Computed values

- KHTeO3 (space group P-1, #2): TM electron band mass 1.13 m_e
- RbNa2Bi (space group Pmmn, #59): r²SCAN (remark: doubtful: the gap is so narrow that the bands may be inverted) electron band mass 0.07 m_e
- Cd3MgS2Te2 (space group Pm, #6): GGA-PBEsol (remark: doubtful: the gap is so narrow that the bands may be inverted) electron band mass 0.08 m_e
- ordered SnS1.5Se0.5 (space group P3m1, #156), +3% equibiaxial strain in (0001), other strain components zero: r2SCAN+rVV10 electron band mass 0.41 m_e
- AsOF (space group P2_1, #4): HISS electron band mass 1.07 m_e
- In2Ga3P5 (space group Cm), +2.4% uniaxial strain along [010], other dimensions held: r²SCAN electron band mass 0.10 m_e
- CaSbSe3 (space group R-3), on the lattice of CaSbS3: rev-vdW-DF2 electron band mass 0.55 m_e
- Ac2HfN2S2 (space group I4/mmm, #139), under uniaxial strain of -1.5% in the [001] direction: MN15-L electron band mass 0.40 m_e
- SbGa3Se4Te2 (space group Cm, #8): r²SCAN electron band mass 0.57 m_e
- Ba5Bi2OSe (space group P4/mmm, #123): r²SCAN electron band mass 0.25 m_e
- BaSc2Te4O12 (space group P-1): GGA-PBEsol electron band mass 1.28 m_e
- C2H9N11O8 (space group C2/c, #15), 0.5 GPa: rVV10 (remark: doubtful: two programs disagree under rVV10) electron band mass 5.35 m_e
- SiO2 (space group Ama2, #40): TASK electron band mass 0.58 m_e [experimental value: SiO2 (amorphous): electron mass 0.5 m_e (film, tunnelling effective mass, thermally grown thin oxide, Fowler-Nordheim tunnelling)]
- Cu2TeI6 (space group R-3, #148): TASK electron band mass 2.05 m_e
- Sr2TeCl2 (space group P-3m1, #164): rev-vdW-DF2 electron band mass 0.53 m_e
- C12H14N4O6Hg (space group P-1, #2): r2SCAN+D3(BJ) electron band mass 1.66 m_e
- CO2 (space group Pa-3), +1.5% uniaxial strain along [110]: HSE06+D3 electron band mass 0.71 m_e
- CdGaAsSe (space group R3m, #160): rSCAN electron band mass 0.04 m_e
- Au2CdPbS4 (space group Pmn21): GGA-PBEsol (remark: doubtful: the gap is so narrow that the bands may be inverted) electron band mass 0.63 m_e
- SrPtS2O (space group Cmcm, #63): rMS-RPBEl electron band mass 0.64 m_e
- RbInAs (space group C2/m, #12): HSE (remark: doubtful) electron band mass 0.21 m_e
- Ba2CaTe3 (space group P-3m1, #164): HSE electron band mass 0.36 m_e
- Mg2CdZnTe4 (space group Cm, #8), under uniaxial strain of -1% in the [001] direction: GLLB-SC electron band mass 0.18 m_e
- CaAsP (space group Pna21): r²SCAN electron band mass 0.79 m_e